Calculated properties

r²SCAN+rVV10 gives the reaction SiMe3(NMe2) → C5H14NSi* + H* (by C-H scission; SiMe3(NMe2) = (dimethylamino)trimethylsilane) on H/Ru(0001) (θ = 1 ML, fcc hollows) (1.01 nm² cell) (remark: a structure isn't fully relaxed; the saddle may be that of another motion) a partial charge of the reacting C atom at the transition state from Bader analysis of 0.65 e and a partial charge of the reacting H atom at the transition state from Bader analysis of -0.13 e.